rhombohedral GaGeTe (R-3m), temperature: 600 by scattering in proportion to the density of states in PBEsol with spin-orbit coupling → undoped Seebeck coefficient at 600 K (scattering rate proportional to the DOS) -61 uV/K
rhombohedral As₂Te₂S (R-3m), temperature: 600 by scattering in proportion to the density of states in r2SCAN with spin-orbit coupling → undoped Seebeck coefficient at 600 K (scattering rate proportional to the DOS) -272 uV/K